Compound  Symmetry  observed  Method  Calculated E_gap [eV]
ordered ZnSe₀.₅Te₀.₅  R3m  ZnSe0.5Te0.5 (alloy, F-43m): band gap 2.12 eV  PBE0@PBE  1.99